{"compound": "4H-SiC", "space_group": "P63mc", "system": "Cl on C's site next to interstitial H, on the hexagonal site of C, net spin 1 μB at charge +1 and 0 μB at charge 0, in a metastable form at charge +1", "method": "HSE06 + one-dimensional multiphonon theory", "remark": "near or past the s-wave limit, so it only shows fast capture; depends on where the coupling is taken; such values missed their lab check badly, and real capture can be far faster", "direct non-radiative multiphonon capture cross-section for electrons at room temperature, defect initially in charge state +1 [cm²]": 1.5e-13, "direct non-radiative multiphonon capture cross-section for electrons at 150 K, defect initially in charge state +1 [cm²]": 2.6e-13, "direct non-radiative multiphonon capture cross-section for electrons at 450 K, defect initially in charge state +1 [cm²]": 1.2e-13, "electron capture coefficient Cn at room temperature by direct multiphonon capture, initial charge state +1 [cm³/s]": 2.9e-06, "Eσ for electron capture near 300 K, initial charge state q = +1 [eV]": -0.02}